Calculated properties

1. a-Si<sub>3</sub>N<sub>4</sub> with 4.3 NH<sub>2</sub>/nm² and 4.3 NH/nm², reaction C3H7Cl2Si* + H2O → C3H8Cl2OSi + H* at a full inhibitor layer of trichloro(propyl)silane (bound by Si(nPr)Cl3 + H* → SiC3H7Cl2* + HCl; 2.6 per nm²), surface cell area 1.16 nm²: optB88-vdW//r²SCAN+rVV10 (remark: r2SCAN+rVV10 missed its lab check on layers' densities and losses; a higher saddle may lie on the way; its edge-sharing tetrahedra may be unusually reactive; one patch of a glass that a learned potential made; the slab has a lower form) activation barrier from the adsorbed state 1.18 eV, ΔE‡ relative to the separated reactants 0.82 eV
2. amorphous TiO<sub>2</sub> film surface with an areal OH density of 4.1/nm², reaction Hf(OtBu)4 → Hf(OtBu)3* + OtBu* (Hf(OtBu)4 = tetrakis(tert-butoxo)hafnium), surface cell area 1.46 nm²: r²SCAN+rVV10 (remark: this method missed its lab check on barriers; crowded by its periodic images; one patch of a glass that a learned potential made) activation barrier from the adsorbed state 0.46 eV, ΔE‡ relative to the separated reactants -2.01 eV
3. Si(110):H (1 H per top Si), etch step (*Si)(*SiH)SiF2 + HF(g) → (*Si)SiF3 + *SiH2 (HF breaking the Si-Si chain bond; once the site has reacted with 1 HF), cell area 1.25 nm²: rev-vdW-DF2//r²SCAN+rVV10 (remark: r2SCAN+rVV10 missed its lab check on barriers) activation energy from the adsorbed state 1.19 eV, saddle-point energy relative to the separated-reactant asymptote 0.94 eV, backward barrier 1.52 eV
4. methylated amorphous SiO<sub>2</sub> with 2.8 Si-CH<sub>3</sub>/nm² and 1.4 OH/nm² (model of SiOCH), reaction OH* + FC6H4NH2 → C6H5FN* + H2O, surface cell area 1.45 nm²: optB88-vdW//r²SCAN+rVV10 (remark: r2SCAN+rVV10 missed its lab check on barriers; one patch of a glass that a learned potential made; the slab may have a lower form) activation barrier from the adsorbed state 1.87 eV, ΔE‡ relative to the separated reactants 0.72 eV
5. clean GaN(0001) 2x2, Ga adatom model, reaction GaCl3(g) → GaCl2* + Cl* (dissociative adsorption; GaCl2 goes to the Ga adatom and Cl to the Ga rest atom) at an adatom and the nearest rest atom (bare Ga and bare Ga), 1.05 nm² supercell: RPBE//r²SCAN+rVV10 (remark: r2SCAN+rVV10 missed its lab check on barriers; the saddle may be that of another motion) activation energy from the adsorbed state 0.41 eV, ΔE<sub>TS</sub> with reactants at infinite separation as reference -1.46 eV, reverse activation barrier E<sub>a</sub>(rev) 0.61 eV
6. surface-hydroxylated (-111)-oriented monoclinic HfO<sub>2</sub> carrying 2.3 terminally bound and 2.3 bridged OH per nm², reaction SiMe3(NMe2) → SiMe3* + NMe2* (with further changes of bonds; SiMe3(NMe2) = (dimethylamino)trimethylsilane), surface cell area 1.31 nm²: r²SCAN+rVV10 (remark: this method missed its lab check on barriers; a lower path may exist) activation barrier from the adsorbed state 1.21 eV, ΔE‡ relative to the separated reactants -0.04 eV
7. amorphous Ta<sub>2</sub>O<sub>5</sub> film surface with an areal OH density of 4.7/nm², reaction C5H13O3Si* + H2 → C5H14O3Si + H* at a full inhibitor layer of trimethoxy(propyl)silane (bound by Si(nPr)(OMe)3 + H* → SiC5H13O2* + CH4O; 1.6 per nm²), surface cell area 1.27 nm²: ωB97M-V//r²SCAN+rVV10 (remark: r2SCAN+rVV10 missed its lab check on layers' densities and losses; one patch of a glass that a learned potential made; the slab has a lower form) activation barrier from the adsorbed state 2.02 eV, ΔE‡ relative to the separated reactants 1.94 eV, reaction energy to the adsorbed products, relative to the separated reactants 1.68 eV, reaction energy between isolated reactants and isolated products 3.02 eV, gaseous product desorption energy 1.33 eV
8. (100)-oriented Si<sub>0.5</sub>Ge<sub>0.5</sub> with a 2×1 surface whose dimer atoms each carry one H, etch step (*Ge)2(*GeH)SiF + HF(g) → (*Ge)(*GeH)SiF2 + *GeH (HF breaking the Si-Ge back bond), reacting Si: initial d(Si-F) = 1.61 Å, d(Si-Ge) = 2.38, 2.39, 2.45 Å, 2.39 Å bond broken, 1.22 nm² supercell: HSE06-D3(BJ)//r²SCAN+rVV10 (remark: r2SCAN+rVV10 missed its lab check on barriers; one random arrangement of the alloy) activation energy from the adsorbed state 1.63 eV, saddle-point energy relative to the separated-reactant asymptote 1.30 eV, backward barrier 1.93 eV
9. bare Cu(111), reaction RuO4 → RuO4* (between the inhibitors) at a full inhibitor layer of butylamine (bound by BuNH2 → C4H10N* + ½ H2; 6.1 per nm²), 1.48 nm² cell: r²SCAN+rVV10 (remark: not checked against measurements; the adsorbed precursor is ionized, so this holds only at about one per cell; the top may be a constrained point on the way into the layer) activation barrier from the adsorbed state 1.25 eV
10. TiN(100) (clean surface), reaction Hf(OiPr)4 → Hf(OiPr)3* + OiPr* (Hf(OiPr)4 = tetraisopropoxohafnium), surface cell area 1.78 nm²: RPBE//r²SCAN+rVV10 (remark: r2SCAN+rVV10 missed its lab check on barriers) activation barrier from the adsorbed state 1.83 eV, ΔE‡ relative to the separated reactants 2.19 eV
11. fluorine-terminated m-ZrO<sub>2</sub>(-111) with a F surface density of 18.0 nm⁻², ligand transfer F* + SiHCl(CH3)2 → Cl* + SiHF(CH3)2, which hands Cl to a top Zr atom (originally bonded to 5 F and 3 O), 1.33 nm² supercell: HSE06-D3(BJ)//r²SCAN+rVV10 (remark: r2SCAN+rVV10 missed its lab check on barriers; a lower path may exist; the starting site has a lower form; the surface is metastable, as it has a lower form) activation energy from the adsorbed state 1.63 eV, saddle-point energy relative to the separated reactants 0.85 eV, reverse reaction barrier with the products still adsorbed 0.59 eV
12. organosilicate glass (SiCOH) with CH3/Si = 2/3 (Si<sub>27</sub>C<sub>18</sub>O<sub>45</sub>H<sub>54</sub> model), reaction Si-O + NH3 → Si-NH2 + H-O of one molecule with one Si-O bond, bond with min. E<sub>TS</sub> among those tested: PBE0-D3(BJ) on r²SCAN+rVV10 geometries (remark: barely checked against measurements; the glass is a bond-switching model; probably about 0.2 eV too low, to judge by coupled cluster on molecules) activation barrier ΔE‡ referenced to the molecule's most stable precursor state at the bond 1.36 eV
13. clean Si<sub>0.75</sub>Ge<sub>0.25</sub>(001)-(2×1) surface, reaction SiH4(g) → SiH3* + H* (dissociative adsorption) at the two atoms of one dimer (bare Si and bare Si), 2.41 nm² supercell: r²SCAN+rVV10 (remark: this method missed its lab check on barriers; one random arrangement of the alloy) activation energy from the adsorbed state 0.27 eV, ΔE<sub>TS</sub> with reactants at infinite separation as reference -0.14 eV, reverse activation barrier E<sub>a</sub>(rev) 2.08 eV, max(E<sub>j</sub> − E<sub>i</sub>) over all states i and later states j of the reaction path 0.27 eV
14. amorphous Al<sub>2</sub>O<sub>3</sub> film surface with an areal OH density of 7.2/nm², reaction Mo(C6H6)2 → Mo(C6H6)* + C6H6 at a full inhibitor layer of aniline (bound by aniline + OH* → C6H6N* + H2O; 4.5 per nm²), less one molecule per cell,, surface cell area 1.11 nm²: r²SCAN+rVV10 (remark: not checked against measurements; from a constrained structure, not a true saddle; one patch of a glass that a learned potential made; the constraint may raise the top; the slab has a lower form) activation barrier from the adsorbed state 4.99 eV
15. Cu2O(100) with 5.6 bridging OH per nm² (a model of copper's native oxide), reaction O-H* + RuCpEt(CO)2 → O-RuEt(CO)2* + CpH (RuCpEt(CO)2 = dicarbonyl(cyclopentadienyl)(ethyl)ruthenium), 1.43 nm² cell: HSE06-D3(BJ)//r²SCAN+rVV10 (remark: r2SCAN+rVV10 missed its lab check on barriers; a higher saddle may lie on the way) activation barrier from the adsorbed state 1.72 eV, ΔE‡ relative to the separated reactants 0.79 eV
16. Co native oxide surface model: wurtzite CoO(0001), 5.7 OH/nm², all bridging, reaction O-H* + HfCp(OMe)3 → O-Hf(OMe)3* + CpH (HfCp(OMe)3 = (cyclopentadienyl)trimethoxohafnium), surface cell area 1.40 nm²: r²SCAN+rVV10 (remark: this method missed its lab check on barriers; includes a rearrangement of the surface; other bonds change too) activation barrier from the adsorbed state 0.71 eV
17. H-saturated 4H-SiC(11-20), reaction CH3(g) + H* → CH4(g) (abstraction by a radical) at a surface Si atom, 1.07 nm² supercell: r²SCAN+rVV10 (remark: this method missed its lab check on barriers) activation energy from the adsorbed state 0.20 eV, ΔE<sub>TS</sub> with reactants at infinite separation as reference 0.07 eV, reverse activation barrier measured from the adsorbed final state 0.98 eV, max(E<sub>j</sub> − E<sub>i</sub>) over all states i and later states j of the reaction path, including the desorbed state 0.20 eV
18. Ge(111):H (1 H per top Ge), etch step (*Ge)3GeH + HF(g) + H2O(g) → (*Ge)2GeHF + *GeH + H2O(g) (HF breaking the Ge-Ge back bond, with H2O as the proton's relay), cell area 1.25 nm²: r²SCAN+rVV10 (remark: this method missed its lab check on barriers) activation energy from the adsorbed state 2.29 eV, saddle-point energy relative to the separated-reactant asymptote 1.57 eV, E(TS) − E(adsorbed products) 1.32 eV
19. c(4×4)β reconstruction of clean GaAs(001), reaction Si2H6(g) → SiH3* + SiH3* (dissociative adsorption) at the two atoms of one dimer (bare As and bare As), for the centre dimer of a block in a cell of 1.28 nm²: r²SCAN+rVV10 (remark: this method missed its lab check on barriers) activation energy from the adsorbed state 1.79 eV, ΔE<sub>TS</sub> with reactants at infinite separation as reference 1.46 eV, max(E<sub>j</sub> − E<sub>i</sub>) over all states i and later states j of the reaction path 1.79 eV